Calculated properties

formula	space group	case	method	remark	result	experimental value
ordered In<sub>0.4</sub>Ga<sub>0.6</sub>As<sub>0.2</sub>Sb<sub>0.8</sub>	R3m	-	HSE06	-	theoretical band gap 0.21 eV	-
MgGa	Cmcm	indium substitutional on magnesium, 1 in 12	vdW-DF-cx	doubtful: it includes the strain energy of another functional's geometry	substitution energy 0.43 eV	-
Nb2W	I4/mmm	(001) surface, 4.9 Å film	HSE03	doubtful	density of states within about 0.2 eV of the Fermi level 0.854 states/eV per atom	-
FeIr<sub>7</sub>	I4/mmm	copper substitutional on iron, 1 in 4	PBEsol	-	density of states within about 0.4 eV of the Fermi level 0.976 states/eV per atom; spin polarisation near the Fermi level 3.37 %; net spin moment of the cell 3.836 μB; largest spin moment on one atom 2.781 μB	-
GeAs2	-	neutral Ge-on-As antisite (site 4 of 4) in a sheet, 48-atom cell	HISS	-	theoretical gap between filled and empty levels 0.884 eV; net spin moment of the cell 1 μB; largest spin moment on one atom 0.277 μB	-
ordered Cd<sub>0.8</sub>Zn<sub>0.2</sub>Se(11-20) surface	R3m	8.5 Å film	PBEsol	-	electron affinity 4.29 eV	-
CaZrO<sub>3</sub>	R-3	-	SevenNet-0 (machine-learned potential)	-	bulk modulus 118 GPa	CaZrO3 (GdFeO3-type perovskite, Pnma): bulk modulus 154 GPa (isothermal, from high-pressure compression)
L21 MnPd<sub>2</sub>Sn(110) surface	-	6.7 Å film	PBEsol	doubtful	spin polarisation near the Fermi level -9.34 %	-
MnPt5	C2/m	neutral Mn-on-Pt antisite (site 3 of 3), 36-atom cell	PBEsol	-	density of states within about 0.4 eV of the Fermi level 1.021 states/eV per atom; spin polarisation near the Fermi level 4.08 %; net spin moment of the cell 3.833 μB; largest spin moment on one atom 3.701 μB	-
AcCuTeO<sub>6</sub>	P312	-	MACE-MPA-0 (machine-learned potential)	-	bulk modulus 112 GPa	-
hawleyite (CdS)	-	gadolinium substitutional on cadmium, 1 in 16	r2SCAN	doubtful	net spin moment of the cell 6.963 μB; largest spin moment on one atom 6.732 μB	-
ScRhAu2	I-4m2	(100) surface, 8.1 Å film	PBEsol	-	work function 4.26 eV	-
Zr4CoGa	P4/mcc	(101) surface, 8.3 Å film	r2SCAN	-	surface energy 1.77 J/m2	-
TaV<sub>3</sub>Mo<sub>4</sub>	Pmmm	titanium substitutional on vanadium (site 1 of 2), 1 in 12	OFR2	-	density of states within about 0.4 eV of the Fermi level 0.911 states/eV per atom	-
Sc<sub>2</sub>Cr<sub>2</sub>CSi<sub>2</sub>	C2/m	-	SevenNet-0 (machine-learned potential)	-	lowest optical phonon at the zone centre (negative if imaginary) 149.5 cm⁻¹	-
HgInCl	I4/mmm	Zn substituting for In, 1 in 10	rVV10	-	density of states within about 0.4 eV of the Fermi level 0.126 states/eV per atom	-